At the PBE+D3(BJ) level, hexagonal La2O2S(11-20) [P-3m1, #164] (film 8.0 angstroms in thickness) (remark: doubtful: it includes the strain energy of another functional's geometry) shows a surface energy γ of 1.15 J m-2. According to DFT-PBE, Ru(0 0 1) [Fm-3m, #225] (film 3.8 angstroms in thickness) (remark: doubtful: it includes the strain energy of another functional's geometry) has a surface energy γ of 2.98 J m-2. According to vdW-DF-cx, ZrGa3(1 0 0) [I4/mmm, #139] (film 7.7 angstroms in thickness) (remark: doubtful: it includes the strain energy of another functional's geometry) has a surface energy γ of 1.80 J m-2. According to DFT-PBEsol, CdZnS2(11-20) [P3m1, #156] (film 9.8 angstroms in thickness) has a surface energy γ of 0.35 J m-2. At the DFT-PBE level, TaWMo(0 1 0) [Fmm2, #42] (film 4.6 angstroms in thickness) shows a surface energy γ of 2.78 J m-2. At the DFT-PBE level, the (010) surface of Nb2W3 [Fmmm] (6.8 Å film) shows a surface energy γ of 2.92 J m-2. According to DFT-PBEsol, PbGeSSe(1 0 0) [Pmn21, #31] (film 6.0 angstroms in thickness) (remark: doubtful: the cell's symmetry or starting geometry may have kept it from a lower structure) has a surface energy γ of 0.44 J m-2. At the DFT-PBEsol level, WGe2(1 0 0) [I4/mmm, #139] (film 5.0 angstroms in thickness) shows a surface energy γ of 1.94 J m-2. At the DFT (LDA) level, IrCu(11-20) [P-6m2, #187] (film 8.0 angstroms in thickness) (remark: doubtful: it includes the strain energy of another functional's geometry) shows a surface energy γ of 2.85 J m-2. At the DFT-PBE level, rutile MgF2(1 1 0) (film 13.1 angstroms in thickness) (remark: doubtful: it includes the strain energy of another functional's geometry) shows a surface energy γ of 0.56 J m-2. According to DFT (LDA), fcc Ni(1 1 1) (film 4.0 angstroms in thickness) (remark: doubtful: it includes the strain energy of another functional's geometry) has a surface energy γ of 2.59 J m-2. Experimentally, Ni (Fm-3m) has a mean surface energy of 2.28 J/m². At the PET-OMat-S (machine-learned potential) level, the (11-20) surface of MgBC [P-6m2] (8.5 Å film) shows a surface energy γ of 1.36 J m-2.